## film of Rb₂SnCl₆ (111) on RbHoSe₂ (0001)
r2SCAN+rVV10 results
work of separation: 0.315 J/m²
shortest distance across the interface: 3.19 Å
interface dipole barrier: 2.64 eV

## film of In₂Ge₂O₇ (010) on RbLaSe₂ (0001)
r2SCAN+rVV10 results
work of separation: 0.739 J/m²
shortest distance across the interface: 2.68 Å
interface dipole barrier: 3.94 eV

## film of BaCu₂Se₂ (100) on InGaP₂ (112) [zincblende (110)]
r2SCAN+rVV10 results
work of separation: 1.29 J/m²
shortest distance across the interface: 2.18 Å
interface dipole barrier: -0.0959 eV

## LaOCl/BiITe vdW heterojunction
r2SCAN+rVV10 results
E_bind: 10.3 meV/Å^2
vdW gap width: 3.52 Å
interfacial dipole step ΔV: -0.0587 eV

## WTeS on HfSe2
r2SCAN+rVV10 with HSE06 band edges results
conduction band step from HfSe₂ to WTeS: 0.364 eV

## HfSi on Si(110)
r2SCAN with HSE06 band edges results
electron barrier height: 0.339 eV
hole barrier height: 0.780 eV
observed: HfSi on Si: Schottky barrier for electrons = 0.53 eV (n-type Si)

## SrO (100)/Zn₃P₂ (001)
r2SCAN+rVV10 with HSE06 band edges results
valence band step from Zn₃P₂ to SrO: -3.23 eV
conduction band step from Zn₃P₂ to SrO: 0.375 eV

## film of Re (0001) on Sb₂Te₃ (0001)
r2SCAN+rVV10 results
remark: this method failed a lab check: work of separation
work of separation: 1.64 J/m²